Simulation summary

According to vdW-DF3-opt1, the neutral V_Nb defect (9-fold site) in Nb3Te2 [No. 139] (25-atom supercell) has a DOS within ~0.4 eV of E_F of 0.642 states/eV per atom.
At the HSE06 hybrid DFT level, a nanosheet of HMnCl3 [No. 2] (1 monolayer) (remark: not the ground state) shows a calculated energy gap of 4.6 eV.
At the SOGGA level, the Sr_Mo defect in A15 Mo3Si [No. 223] (1 out of 24) shows a ΔE_sub of 5.0 eV.
At the BLYP level, a BaPdSbO6(11-20) slab [No. 149] (7.9 Å thick layer) shows an E_vac − E_F of 6.4 eV.
At the WC level, the Mg_Ca defect in Ca3YAu4 [No. 229] (1 out of 12) shows a DOS within ~0.4 eV of E_F of 0.622 states/eV per atom.
According to r2SCAN meta-GGA, Ti6MoW3Rh2 [No. 107] has an enthalpy of formation of -0.3 eV atom⁻¹.
At the r2SCAN+D3(BJ) level, Pb substituting for Li in Li2H6PtO6 [P-3] (1 in 6) shows a cell length a of 5.573 angstrom, a cell length c of 4.477 angstrom, a doped-site bond distance d_avg, averaged over the 6 nearest neighbours of 2.453 angstrom and a change in average atomic volume of 12.47 %.
At the DFT-LDA level, Y3N2 [No. 166] shows a DOS within ~0.4 eV of E_F of 0.612 states/eV per atom.